Calculated properties

HSE06 predicts that Ag₄IrNiAl₆ in P4mm, #99 has a DOS within ~0.4 eV of E_F of 0.247 states/eV per atom.
PBEsol gives Zr3Ni4Ge2Si2 in Immm (+1% biaxial strain in the (010) plane) a DOS within ~0.4 eV of E_F of 0.416 states/eV per atom, a ΔE vs. the undeformed cell of 3.128 meV/atom and a mean in-plane stress σ_∥ (positive = tensile) of 3.314 GPa.
LDA gives Nb2Pt2GeSi in Pmc21 a DOS within ~0.4 eV of E_F of 0.586 states/eV per atom.
PBEsol gives Hg₅Sn₂S₇ in C2/m, #12 (external pressure of 2 GPa) a DOS within ~0.4 eV of E_F of 0.234 states/eV per atom.
r²SCAN predicts that Mn2Co2Al7 in C2/m (+1% biaxial strain in the (001) plane) has a DOS within ~0.4 eV of E_F of 0.383 states/eV per atom, a spin polarisation of the electronic states near the Fermi level of -24.12 %, a largest on-site spin moment of 2.685 μ_B, a ΔE vs. the undeformed cell of 2.225 meV/atom and a mean in-plane stress σ_∥ (positive = tensile) of 2.636 GPa.
HSE06 gives Fe₄PdPtB₄ in P4/m, #83 (AFM, alternating (001) planes) a DOS within ~0.4 eV of E_F of 0.338 states/eV per atom and a largest on-site spin moment of 3.015 μ_B.
PBEsol gives Sc₆Cu₂Ga₃Sn in I4mm, #107 a DOS within ~0.4 eV of E_F of 0.720 states/eV per atom.
LDA predicts that MgNi2Ga in P42/mmc has a DOS within ~0.4 eV of E_F of 0.537 states/eV per atom.
r²SCAN+SOC predicts that Hf₂Ti₂Hg₂AlGa in Pmm2, #25 has a DOS within ~0.4 eV of E_F of 0.791 states/eV per atom.
HISS gives Pt₁₀GaPb in Pmmm, #47 a DOS within ~0.4 eV of E_F of 0.530 states/eV per atom.
r²SCAN gives Fe₂S₃N in Pm, #6 a DOS within ~0.4 eV of E_F of 0.193 states/eV per atom, a spin polarisation of the electronic states near the Fermi level of -11.35 % and a largest on-site spin moment of 1.119 μ_B.
HSE06 predicts that Ag₂CdSnSe₃Te in Ama2, #40 has a DOS within ~0.4 eV of E_F of 0.170 states/eV per atom.
HSE06 predicts that NbWS₅ in P2₁/m, #11 (cell parameters taken from NbWSe₅) has a DOS within ~0.4 eV of E_F of 0.095 states/eV per atom.
PBEsol gives HfAlNbN₃ in P3̄m1, #164 (P3̄m1 ordered phase, 33% dissimilar pairs) a DOS within ~0.4 eV of E_F of 0.254 states/eV per atom and a ΔE vs. P3m1 order of 16.27 meV/atom.
r²SCAN predicts that HfTa3Nb4 in P4/mmm has a DOS within ~0.4 eV of E_F of 1.423 states/eV per atom.
HSE06 gives Mn₆C₂O in P4̄2₁m, #113 a DOS within ~0.4 eV of E_F of 0.305 states/eV per atom, a spin polarisation of the electronic states near the Fermi level of -25.89 % and a largest on-site spin moment of 3.753 μ_B.